{"formula": "SiC", "sg": "P63mc", "case": "slip by 1/3[-1100] on (0001), 4H polytype, in the glide set, with 2×10²⁰ free holes per cm³", "xc": "HSE06 on r²SCAN geometries", "remark": "not checked against measurements", "unstable stacking fault energy γ_usf with relaxation only normal to the slip plane [mJ/m²]": 3044, "generalized stacking fault energy (GSFE) at the end of the slip path, relaxed only normal to the fault plane [mJ/m²]": 14.1}
{"formula": "TaP", "sg": "I41md", "case": "slip by [1-10] on (112), between atomic planes 1.81 Å apart", "xc": "r2SCAN meta-GGA", "remark": "not checked against measurements", "unstable stacking fault energy γ_usf with relaxation only normal to the slip plane [mJ/m²]": 3142, "normalised shear displacement at the peak of the γ-line, out-of-plane relaxation only": 0.5, "theoretical shear strength from the maximum slope of the γ-surface slip path, with relaxation only perpendicular to the slip plane [GPa]": 27.50}
{"formula": "Ti", "sg": "P63/mmc", "case": "slip by 1/3[1-100] on (0001), under 2% compressive biaxial strain in the plane", "xc": "r2SCAN meta-GGA", "remark": "not checked against measurements; this method probably overstates the magnetism", "unstable stacking fault energy γ_usf with relaxation only normal to the slip plane [mJ/m²]": 444, "normalised shear displacement at the peak of the γ-line, out-of-plane relaxation only": 0.74, "theoretical shear strength from the maximum slope of the γ-surface slip path, with relaxation only perpendicular to the slip plane [GPa]": 6.31, "generalized stacking fault energy (GSFE) at the end of the slip path, relaxed only normal to the fault plane [mJ/m²]": 331}
{"formula": "Cu3Au", "sg": "Pm-3m", "case": "slip by 1/6[11-2] on (111), between atomic planes 2.19 Å apart, under 2% compressive biaxial strain in the plane", "xc": "LDA on r²SCAN geometries", "remark": "not checked against measurements", "unstable stacking fault energy γ_usf with relaxation only normal to the slip plane [mJ/m²]": 190, "generalized stacking fault energy (GSFE) at the end of the slip path, relaxed only normal to the fault plane [mJ/m²]": 169}
{"formula": "ZnO", "sg": "P63mc", "case": "slip by 1/3[-12-10] on (10-10), between atomic planes 0.93 Å apart, between its closer planes", "xc": "r2SCAN meta-GGA", "remark": "not checked against measurements", "unstable stacking fault energy γ_usf with relaxation only normal to the slip plane [mJ/m²]": 1655, "normalised shear displacement at the peak of the γ-line, out-of-plane relaxation only": 0.5, "theoretical shear strength from the maximum slope of the γ-surface slip path, with relaxation only perpendicular to the slip plane [GPa]": 25.41}
{"formula": "Si", "sg": "P63/mmc", "case": "1/3[1-100](0001) slip, glide set", "xc": "r2SCAN meta-GGA", "remark": "not checked against measurements", "unstable stacking fault energy γ_usf with relaxation only normal to the slip plane [mJ/m²]": 1900, "normalised shear displacement at the peak of the γ-line, out-of-plane relaxation only": 0.5, "theoretical shear strength from the maximum slope of the γ-surface slip path, with relaxation only perpendicular to the slip plane [GPa]": 28.79, "generalized stacking fault energy (GSFE) at the end of the slip path, relaxed only normal to the fault plane [mJ/m²]": -45.2}
{"formula": "ZnS", "sg": "F-43m", "case": "1/2[1-10](111) slip, shuffle set, εxx = εyy = −2% with x and y in the slip plane", "xc": "LDA on r²SCAN geometries", "remark": "not checked against measurements", "unstable stacking energy, atoms relaxed laterally as well as along the fault normal [mJ/m²]": 825}
{"formula": "Ge", "sg": "Fd-3m", "case": "1/2[1-10](111) slip, shuffle set, εxx = εyy = −2% with x and y in the slip plane", "xc": "HSE06 on r²SCAN geometries", "remark": "not checked against measurements; the cell has little or no gap", "unstable stacking fault energy γ_usf with relaxation only normal to the slip plane [mJ/m²]": 1531}